First-principles data

Formula	Symmetry	System	Functional	Remark	Energy of defect formation with the Fermi level at the gap centre [eV]	Preferred defect charge q with the electron chemical potential at mid-gap [e]
galena (lead(II) sulfide)	-	Se dopant on a S site (Se_S), with the pure elements as reservoirs	rev-vdW-DF2 with HSE06 band edges	not checked against measurements	0.13	0.00
Si₂CN₄ (silicon carbodiimide nitride)	Aea2	Sn dopant on a Si site (Sn_Si), with the pure elements as reservoirs	r²SCAN with HSE06 band edges	not converged with the cell's size; not checked against measurements	4.09	0.00